| Formula | Space group | Functional | Excess of the least direct gap over the band gap by G0W0 from r2SCAN [eV] |
|---|---|---|---|
| LaAgOSe | #129 | G0W0@r2SCAN | 0.00 |